{"compound": "kotoite-type Mn3(BO3)2", "method": "r²SCAN+U", "enthalpy of formation [eV/atom]": -2.36}
{"compound": "PbTeI6", "space_group": "R3", "system": "gap: HSE06, wavelength: 589, thickness: 500", "method": "an independent-particle absorption spectrum with spin-orbit coupling (PBE, with HSE06's shift)", "calculated absorption onset relative to the band gap with spin–orbit coupling [eV]": 0.09, "difference in optical absorption threshold between polarizations including spin-orbit interaction [eV]": 0.00, "optical absorption coefficient at 589 nm including spin-orbit coupling [per μm]": 14.44, "solar cell efficiency limit η_max at 500 nm absorber thickness including spin-orbit interaction [%]": 24.8, "real part of the complex refractive index at 589 nm including spin-orbit effects": 4.40, "optical birefringence at λ = 589 nm with spin-orbit interaction": 0.242}
{"compound": "ZrPtGe", "space_group": "F-43m", "method": "DFT-r2SCAN", "enthalpy of formation [eV/atom]": -1.12}
{"compound": "Li2MgPb", "space_group": "Fm-3m", "method": "phonons alone in PBEsol, at 300 K", "electron λ_mfp(300 K) [nm]": 10.4}
{"compound": "SrPtAl2Si", "space_group": "I4mm", "method": "DFT-PBEsol", "electron-phonon resistivity at 300 K [micro-ohm cm]": 17.3}
{"compound": "MgAlGe", "space_group": "P4/nmm", "method": "DFT-r2SCAN", "density [g/cm³]": 3.66, "E_coh [eV/atom]": 3.06, "DOS(EF) [per eV per atom]": 0.205}
{"compound": "YBrCl4", "space_group": "P21", "method": "r²SCAN+rVV10", "electric field gradient Vzz at the Br site [10²¹ V/m²]": 124.71, "Br quadrupolar asymmetry parameter ηQ": 0.06, "nuclear quadrupole resonance frequency of ⁷⁹Br [MHz]": 465.7, "⁷⁹Br nuclear quadrupole coupling constant [MHz]": 930.9}
{"compound": "Nb2PdAl3", "space_group": "P63/mmc", "method": "r²SCAN+rVV10", "V/N [Å^3/atom]": 15.5}
{"compound": "Ba(SeH)2", "space_group": "P212121", "method": "r²SCAN+rVV10", "density [g/cm³]": 3.91, "energy above the convex hull of competing phases [meV/atom]": 25, "E_coh [eV/atom]": 3.42}
{"compound": "ScIn2Te3", "space_group": "P-3m1", "method": "DFT-r2SCAN", "enthalpy of formation [eV/atom]": -0.76}
{"compound": "Cs2LiScCl6", "space_group": "P-3m1", "method": "r²SCAN+rVV10", "enthalpy of formation [eV/atom]": -2.46}
{"compound": "PdHfSe2S2", "space_group": "P-3m1", "method": "r²SCAN+rVV10", "calculated energy gap [eV]": 0.50}
{"compound": "Ba3N", "space_group": "P63/mcm", "system": "wavelength: 633, thickness: 10", "method": "DFT-r2SCAN", "minimum plasma energy over polarizations [eV]": 2.23, "plasmonic figure of merit −ε′/ε″ at 633 nm": 0.00, "photon-energy span of the hyperbolic band [eV]": 0.00}
{"compound": "CaCdSn2O6", "space_group": "Imm2", "method": "a calculation of effective masses (r²SCAN on HSE06's structure, without spin-orbit coupling)", "lowest hole effective mass in any crystal direction [m_e]": 1.83, "largest principal effective mass of holes [m_e]": 10.09, "vertical energy spacing from the valence band edge to the next band below [eV]": 0.32, "minimum same-k energy spacing from the lowest conduction band to the next near the conduction band minimum in r²SCAN [eV]": 2.88, "closest approach in energy of the top valence band to the next lower band around the VBM [eV]": 0.02}
{"compound": "CsBiOSe", "space_group": "Cmc21", "method": "DFT-HSE06", "enthalpy of formation [eV/atom]": -0.99}
{"compound": "Y3In5", "space_group": "Cmcm", "method": "DFT-r2SCAN", "net magnetic moment μ [μB/atom]": 0.00}